Calculations on Ga2GeSiO7 (space group Cm) with HSE06 hybrid DFT yield a calculated smallest direct gap of 4.751 eV.